{"formula": "Sr2GeAsSb", "sg": "P-1", "case": "(100) surface, 13.5 Å film", "xc": "HSE06", "calculated minimum direct band gap [eV]": 1.167}